Computed values

* GaAl3O6 in R-3, -1% uniaxial strain along [11-20]: PBEsol CBM effective mass 0.35 m₀